Calculated properties

r2SCAN meta-GGA gives Lu(SeO₃)Cl [#62] (at T = 600 K) a median speed of heat-carrying phonons along the highest-κ direction of 2.1 km/s and a median relaxation time τ of the heat carriers in the direction of maximum thermal conductivity of 2.8 ps.

r2SCAN meta-GGA gives BaFe₂P₂ [#139] a first moment of the normalized barium partial phonon density of states of 83 1/cm, a first moment of the normalized iron partial phonon density of states of 206 1/cm and a first moment of the normalized phosphorus partial phonon density of states of 272 1/cm.

r2SCAN meta-GGA predicts that AcTiAsO2 [Cmcm] (at 300 K) (remark: metallic, and in good metals electrons carry most of the heat; the lattice part leaves out scattering by electrons, so may be too high) has a phonon thermal conductivity in the a direction inside one 100 nm grain of 3.1 W/m·K, an intragrain lattice thermal conductivity along b for a grain size of 100 nm of 2.3 W/m·K and a c-axis lattice thermal conductivity of a single 100 nm grain of 2.9 W/m·K.

r2SCAN meta-GGA predicts that Tb₃GaO₆ [#36] has a high-frequency edge of the phonon DOS of 683 1/cm, a maximum ωLO(Γ) of 683 1/cm, a centroid of the phonon DOS of 325 1/cm, a Debye characteristic temperature from the first moment of the phonon spectrum of 624 K, a max. phononic bandgap width of 28 1/cm and a zero-point energy correction of 60.5 meV atom⁻¹.

HSE06+SOC gives holes in tetragonal SrZrO3 [I4/mcm] a thermopower at 900 K for a doping level of 1e+18 cm⁻³ of 872 μV/K, a thermopower at 900 K for a doping level of 1e+19 cm⁻³ of 674 μV/K, a thermopower at 900 K for a doping level of 1e+20 cm⁻³ of 475 μV/K and a thermopower at 900 K for a doping level of 1e+21 cm⁻³ of 280 μV/K.

r²SCAN+U gives Ba₃FeSbO₇ [#107] (at T = 300 K) a phonon thermal conductivity of 5.2 W/m·K, a κ_lat without phonon-isotope scattering of 5.2 W/m·K, a lattice thermal conductivity κL for 100 nm grains of 3.5 W/m·K, a lattice thermal diffusivity of 2.3 mm²/s, a constant-volume heat capacity of 2.29 MJ/(m³ K) and an anharmonic phonon line width in % of frequency (heat-capacity-weighted average) of 2.5.

HSE06+SOC gives n-type carriers in 2H delafossite copper aluminum oxide a thermopower at 900 K for a doping level of 1e+18 cm⁻³ of -651 μV/K, a thermopower at 900 K for a doping level of 1e+19 cm⁻³ of -454 μV/K, a thermopower at 900 K for a doping level of 1e+20 cm⁻³ of -269 μV/K and a thermopower at 900 K for a doping level of 1e+21 cm⁻³ of -147 μV/K.

r2SCAN meta-GGA predicts that NaScS₂ [#166] has a vibrational contribution to the free energy at 50 K of 39 meV atom⁻¹, a vibrational contribution to the free energy at 100 K of 37 meV atom⁻¹, a vibrational contribution to the free energy at 200 K of 23 meV atom⁻¹, a vibrational contribution to the free energy at 298 K of 0.0 meV atom⁻¹, a vibrational contribution to the free energy at 600 K of -115 meV atom⁻¹ and a vibrational contribution to the free energy at 1000 K of -325 meV atom⁻¹.

r2SCAN meta-GGA gives B20 RhSn an unscreened plasma energy ħω_pl of 1.9 eV, an RMS Fermi speed of 0.32 ×10⁶ m/s, an Allen–Dynes logarithmically averaged phonon energy of 14 meV, an α²F(ω)/ω-weighted RMS phonon energy of 16 meV, a λ⟨ω²⟩ of 40 meV² and a phonon energy at 50% of the integrated e-ph coupling strength λ of 15 meV.

r2SCAN meta-GGA gives Ba₄OBr₆ [#186] a powder SHG coefficient of 0.26 pm/V, a maximum SHG coefficient d for parallel pump and harmonic polarizations of 0.29 pm/V and a Miller δ of 0.021 pm/V.

r²SCAN+rVV10 predicts that Al₂SeS₂ [#12] (at T = 300 K) has a median mean free path of heat-carrying phonons of 13 nm, a median group velocity of heat-carrying phonons of 2.6 km/s and a median relaxation time τ of the heat carriers of 4.3 ps.

HSE06+SOC gives ordered Sn₀.₅Ge₀.₅S [#26] a 600 K conductivity-to-relaxation-time ratio (undoped) of 2e-05 ×10¹⁸ per Ω m s and a 900 K conductivity-to-relaxation-time ratio (undoped) of 0.0026 ×10¹⁸ per Ω m s.